DFT results

r²SCAN predicts that tetragonal V2CuGa (space group P4/mmm, tetragonal) has a CIELAB lightness of 78, a CIELAB a* (+ red, − green) of -1, a b* (CIELAB color) of -2 and a metric chroma C*_ab of 2.
r²SCAN gives orthorhombic ScHf5Fe6 (space group Immm, orthorhombic) a CIELAB lightness of 76, a CIELAB a* (+ red, − green) of 6, a b* (CIELAB color) of 0.00 and a metric chroma C*_ab of 6.
r²SCAN predicts that orthorhombic Ba4Zn3Ga (space group Pmm2, orthorhombic) has a CIELAB lightness of 78, a CIELAB a* (+ red, − green) of 1, a b* (CIELAB color) of 2 and a metric chroma C*_ab of 2.
r²SCAN gives tetragonal ScCo2As2 (space group P4/nmm, tetragonal) a CIELAB lightness of 77, a CIELAB a* (+ red, − green) of -2, a b* (CIELAB color) of 3 and a metric chroma C*_ab of 4.
r2SCAN+rVV10 gives tetragonal CaSnAs (space group P4/nmm, tetragonal) a CIELAB lightness of 71, a CIELAB a* (+ red, − green) of 1, a b* (CIELAB color) of 6 and a metric chroma C*_ab of 6.
r²SCAN gives Zr6RhSb2 (space group P-62m) a CIELAB lightness of 78, a CIELAB a* (+ red, − green) of -1, a b* (CIELAB color) of 6 and a metric chroma C*_ab of 6.
r²SCAN gives Dy2Au2In (space group P4/mbm) a CIELAB lightness of 76, a CIELAB a* (+ red, − green) of 11, a b* (CIELAB color) of 3 and a metric chroma C*_ab of 12.
r2SCAN+rVV10 predicts that tetragonal La3ZnN (space group P4/mbm, tetragonal) has a CIELAB lightness of 79, a CIELAB a* (+ red, − green) of 1, a b* (CIELAB color) of 2 and a metric chroma C*_ab of 3.
r²SCAN predicts that monoclinic MgInSn4 (space group P21/c, monoclinic) has a CIELAB lightness of 93, a CIELAB a* (+ red, − green) of 0.00, a b* (CIELAB color) of 0.00 and a metric chroma C*_ab of 0.00.
r²SCAN predicts that orthorhombic Au2InSn (space group Pmmn, orthorhombic) has a CIELAB lightness of 91, a CIELAB a* (+ red, − green) of -1, a b* (CIELAB color) of 2 and a metric chroma C*_ab of 2.
r²SCAN gives Y2PtGe6 (space group Amm2) a CIELAB lightness of 80, a CIELAB a* (+ red, − green) of 1, a b* (CIELAB color) of 3 and a metric chroma C*_ab of 3.
r2SCAN+rVV10 predicts that monoclinic Hg3Tl4S2 (space group C2/m, monoclinic) has a CIELAB lightness of 74, a CIELAB a* (+ red, − green) of 2, a b* (CIELAB color) of -3 and a metric chroma C*_ab of 4.
r²SCAN gives orthorhombic Ti4PtC2 (space group Cmcm, orthorhombic) a CIELAB lightness of 73, a CIELAB a* (+ red, − green) of 1, a b* (CIELAB color) of 0.00 and a metric chroma C*_ab of 1.
r²SCAN predicts that cubic TiCoNiSi (space group F-43m, cubic) has a CIELAB lightness of 70, a CIELAB a* (+ red, − green) of -1, a b* (CIELAB color) of -5 and a metric chroma C*_ab of 5.
r²SCAN predicts that tetragonal WRh5Ga4 (space group P4/mmm, tetragonal) has a CIELAB lightness of 77, a CIELAB a* (+ red, − green) of 2, a b* (CIELAB color) of 2 and a metric chroma C*_ab of 3.
r²SCAN predicts that HfRh4 (space group I4/m) has a CIELAB lightness of 87, a CIELAB a* (+ red, − green) of 1, a b* (CIELAB color) of 0.00 and a metric chroma C*_ab of 1.
r2SCAN+U gives YPu3O8 (space group R-3m) a CIELAB lightness of 52, a CIELAB a* (+ red, − green) of -3, a b* (CIELAB color) of 3 and a metric chroma C*_ab of 5.
r²SCAN gives tetragonal BaCu5AuP2 (space group P4/mmm, tetragonal) a CIELAB lightness of 74, a CIELAB a* (+ red, − green) of -3, a b* (CIELAB color) of 9 and a metric chroma C*_ab of 9.
r²SCAN predicts that orthorhombic MgAl (space group Cmcm, orthorhombic) has a CIELAB lightness of 93, a CIELAB a* (+ red, − green) of 0.00, a b* (CIELAB color) of 0.00 and a metric chroma C*_ab of 0.00.
r²SCAN gives tetragonal WRh3Zn2 (space group P4/mmm, tetragonal) a CIELAB lightness of 82, a CIELAB a* (+ red, − green) of -2, a b* (CIELAB color) of 5 and a metric chroma C*_ab of 6.
r²SCAN gives cubic PrOs4Sb12 (space group Im-3, cubic) a CIELAB lightness of 74, a CIELAB a* (+ red, − green) of 0.00, a b* (CIELAB color) of -4 and a metric chroma C*_ab of 4.
r²SCAN predicts that CaTi2Pd9 (space group P4/mmm) has a CIELAB lightness of 82, a CIELAB a* (+ red, − green) of 4, a b* (CIELAB color) of 3 and a metric chroma C*_ab of 6.
r²SCAN gives GdPd2In (space group Fm-3m) a CIELAB lightness of 70, a CIELAB a* (+ red, − green) of 13, a b* (CIELAB color) of 22 and a metric chroma C*_ab of 25.
r²SCAN gives orthorhombic MoSnSb (space group Fddd, orthorhombic) a CIELAB lightness of 74, a CIELAB a* (+ red, − green) of -1, a b* (CIELAB color) of -2 and a metric chroma C*_ab of 2.